YLuSi2O7 (C2) by MS2 (remark: doubtful: it includes the strain energy of another functional's geometry) -> mixing enthalpy with respect to C2/m Lu2Si2O7 and C2/m Y2Si2O7 -0.453 meV atom⁻¹
trigonal Al2YInN4 (P3m1), (11-20)-oriented surface, 8.5 Å film by PBE0@PBE -> calculated E_g 3.0 eV
rutile HfO2 (P42/mnm) by vdW-DF-C09 -> calculated lowest direct band-gap energy E_dir 3.836 eV; vs expt.: HfO2 (phase not stated): smallest direct gap 5.9 eV
delta-Al3Ni2 (P-3m1), neutral Al vacancy (6-fold site), 30-atom cell by SCAN -> electronic DOS in a window of about ±0.4 eV centered on the Fermi energy 0.336 states/eV per atom
Rb4HCl3 (P4/mmm) by DFT-PBEsol -> unit-cell parameter a 4.573 angstrom, cell parameter along the c axis 12.84 angstrom, ρ_calc 2.778 g/cm³, average nearest-neighbour interatomic distance 3.157 angstrom, smallest interatomic separation 3.088 angstrom
monoclinic ordered Ta0.5Nb0.5Al3 (C2/m) by MACE-MPA-0 (machine-learned potential) -> mean atomic volume 15 Å³ per atom
orthorhombic ordered Mg0.5Zn0.5O (Pmma), Mn incorporated on the Zn sublattice, 1 in 8 by PBE+D3(BJ) (remark: doubtful) -> substitution energy E_sub 0.3 eV
tetragonal Cu2BaPAs (I4mm), (100)-oriented surface, 6.1 Å film by WC (remark: doubtful) -> electronic DOS in a window of about ±0.2 eV centered on the Fermi energy 0.627 states/eV per atom